hydroxylated α-cristobalite SiO2(101) (single silanols, 4.9 OH/nm²), C atom (in C7H14HfN3; bonded to H, 2 C and Hf; one of 5 alike) of the adsorbed product of the step O-Hf(C5H5)(NMe2)2* + N2H4 → O-Hf(C5H5)(NMe2)(NHNH2)* + HNMe2 (earlier: HfCp(NMe2)3 binds at O-H and loses NMe2 as HNMe2), adsorption density 0.61 nm⁻²
functional: r²SCAN ΔSCF on r²SCAN+rVV10 geometries
remark: not checked against measurements; the product may have lower forms
core-level C 1s binding-energy shift (relative to C bonded to H, 2 C and Hf in gaseous HfCp(NMe2)3): 0.59 eV
initial-state part of the C 1s shift (relative to C bonded to H, 2 C and Hf in gaseous HfCp(NMe2)3): 1.07 eV
final-state (screening) part of the C 1s shift (relative to C bonded to H, 2 C and Hf in gaseous HfCp(NMe2)3): -0.48 eV

hydroxylated monoclinic HfO2(-111), with 2.3 terminal OH and 2.3 bridging OH per nm², C atom (in C9H23HfN3; bonded to 2 H, N and C; one of 2 alike) of the adsorbed product of the step O-Hf(NEtMe)3* + O → O-Hf(NEtMe)2(NMeCHMe)* + OH (earlier: Hf(NEtMe)4 binds at O-H and loses NEtMe as HNEtMe), coverage 0.76 per nm²
functional: HSE06 ΔSCF on r²SCAN+rVV10 geometries
remark: not checked against measurements; the product may have lower forms
core-level C 1s binding-energy shift (relative to C bonded to 2 H, N and C in gaseous Hf(NEtMe)4): -0.44 eV